Calculated properties

Task: estimate the r²SCAN+rVV10 result for NiCu4P3 (Cc, No. 9) (spin-paired calculation).
Answer: mass density 6.35 g/cm3, crystal binding energy relative to isolated atoms 4.13 eV/atom and DOS(E_F) 0.161 per eV per atom

Q: What does r²SCAN+U give for Gd3TiO6 (R-3, No. 148)?
A: The mass density is 7.10 g/cm3 and the formation energy with respect to competing phases is 21 meV/atom.

Q: What does r2SCAN meta-GGA give for SrIn2GeO6 (P2_1/c, No. 14)?
A: The mass density is 5.70 g/cm3, the formation energy with respect to competing phases is 91 meV/atom and the crystal binding energy relative to isolated atoms is 4.87 eV/atom.

Q: What does r2SCAN meta-GGA give for Zr2Nb6Mn9Si2 (P-6m2, No. 187)?
A: The mass density is 7.39 g/cm3, the crystal binding energy relative to isolated atoms is 4.87 eV/atom and the DOS(E_F) is 0.728 per eV per atom.

Task: estimate the r2SCAN meta-GGA result for CsMg(BF4)3 (R-3c, No. 167).
Answer: mass density 2.88 g/cm3, formation energy with respect to competing phases 3 meV/atom and crystal binding energy relative to isolated atoms 5.13 eV/atom

Task: estimate the r²SCAN+rVV10 result for Zn3AlAs3 (P6_3mc, No. 186).
Answer: mass density 5.13 g/cm3, formation energy with respect to competing phases 35 meV/atom and crystal binding energy relative to isolated atoms 2.85 eV/atom

Q: What does r2SCAN meta-GGA give for SrSc2SiO6 (P2_1/c, No. 14)?
A: The mass density is 3.88 g/cm3, the formation energy with respect to competing phases is 90 meV/atom and the crystal binding energy relative to isolated atoms is 6.63 eV/atom.

Task: estimate the r²SCAN+rVV10 result for YRhOsS5 (P-1, No. 2).
Answer: mass density 6.63 g/cm3, formation energy with respect to competing phases 97 meV/atom, crystal binding energy relative to isolated atoms 5.33 eV/atom and DOS(E_F) 0.07 per eV per atom